First-principles data

[rVV10] SnPAs2 (space group R3m, rhombohedral): DOS within ~0.2 eV of E_F = 0.387 states/eV per atom, avg. Fermi velocity v_F = 5.673 10⁵ m/s, Voigt–Reuss–Hill shear modulus = 11.86 GPa, Young's modulus (Voigt–Reuss–Hill average) = 32.06 GPa, elastic constant C11 = 69.64 GPa, elastic constant C12 = 33.33 GPa
[r²SCAN] WC-type TaC: DOS within ~0.2 eV of E_F = 0.794 states/eV per atom, avg. Fermi velocity v_F = 3.779 10⁵ m/s, Voigt–Reuss–Hill shear modulus = 139.6 GPa, Young's modulus (Voigt–Reuss–Hill average) = 363.3 GPa, elastic constant C11 = 536.8 GPa, elastic constant C12 = 177.5 GPa; vs experiment: TaC (B1, Fm-3m): shear modulus 220 GPa (300 K); TaC (Fm-3m): Young's modulus 560 GPa